Q: What does rev-vdW-DF2 give for CNC(CH3)NC(ads) on Ru(10-15)?
A: The sum of net atomic Bader charges over the adsorbate is -1.34 e, the work function shift on adsorption at 1 adsorbate per 1.35 nm² is -0.23 eV and the highest unscaled harmonic adsorbate frequency ω_max is 3053 cm⁻¹.

Task: estimate the r²SCAN+rVV10 result for SiPh(OMe)3 adsorbed on TiN(111), with a full layer of NH in the places of the next N (coverage 0.68 per nm², intact) (remark: an idealized termination).
Answer: adsorbate charge state from Bader charge analysis (net charge, electron gain negative) -0.01 e and ΔΦ -0.26 eV

Q: What does rev-vdW-DF2 give for surface-bound CH3CCHC(CH3)O on silicon-terminated CoSi2(111)?
A: The sum of net atomic Bader charges over the adsorbate is -1.54 e, the work function shift on adsorption at 1 adsorbate per 1.12 nm² is -0.45 eV and the highest unscaled harmonic adsorbate frequency ω_max is 3037 cm⁻¹.

Q: What does r²SCAN+rVV10 give for AsH3 adsorbed on bare α-quartz SiO2(0001), closed by siloxane bridges (coverage 0.70 per nm², intact)?
A: The adsorbate charge state from Bader charge analysis (net charge, electron gain negative) is 0.01 e and the ΔE_vac on adsorption is 0.02 eV.

Task: estimate the r²SCAN+rVV10 result for SiH3(NiPr2) adsorbed on Si(100)-(2×1), with one Cl on each dimer atom (coverage 0.85 per nm², intact).
Answer: adsorbate charge state from Bader charge analysis (net charge, electron gain negative) 0.02 e and ΔE_vac on adsorption -0.18 eV

Q: What does r²SCAN+rVV10 give for O2 adsorption on chlorinated rutile-phase TiO2(110) (2.6 Cl_t and 2.6 Cl_br per nm²) (coverage 0.87 per nm², intact)?
A: The adsorbate charge state from Bader charge analysis (net charge, electron gain negative) is -0.01 e, the ΔE_vac on adsorption is -0.12 eV and the adsorbate magnetic moment, Hirshfeld spin analysis, magnitude is 1.95 μ_B.

Q: What does rev-vdW-DF2 give for Si(CH3)2 adsorbed on Ni(111)?
A: The sum of net atomic Bader charges over the adsorbate is 0.48 e, the work function shift on adsorption at 1 adsorbate per 0.85 nm² is -0.69 eV and the highest unscaled harmonic adsorbate frequency ω_max is 2994 cm⁻¹.

Q: What does rev-vdW-DF2 give for Br adatom on the Mo(110) surface with an initial Br areal density of 6.2 nm⁻² (1.12 nm² cell)?
A: The sum of net atomic Bader charges over the adsorbate is -0.48 e, the Δφ on adsorption is 0.01 eV and the highest unscaled harmonic adsorbate frequency ω_max is 159 cm⁻¹.